Simulation summary

At the r2SCAN+rVV10 level, the reaction [I]* + Hf(NMe2)4 → NMe2* + [I]Hf(NMe2)3 (Hf(NMe2)4 = tetrakis(dimethylamido)hafnium) at a full inhibitor layer of iodoethane (bound by EtI → C2H5* + I*; 2.7 per nm²), less one molecule per cell, on clean Cu(111) (1.48 nm² of surface per supercell) shows a reacting Hf-I distance at the transition state of 2.91 Å, a reacting Hf-N distance at the transition state of 3.60 Å and a reacting N-Cu distance at the transition state of 1.93 Å. At the r2SCAN+rVV10 level, the reaction [I]* + Hf(NMe2)4 → NMe2* + [I]Hf(NMe2)3 (Hf(NMe2)4 = tetrakis(dimethylamido)hafnium) at a full inhibitor layer of iodoethane (bound by EtI → C2H4* + I* + ½ H2; 2.7 per nm²) on clean W(110) (1.48 nm² of surface per supercell) (remark: an unconfirmed saddle) shows a reacting Hf-I distance at the transition state of 3.41 Å, a reacting Hf-N distance at the transition state of 2.47 Å and a reacting N-W distance at the transition state of 2.60 Å.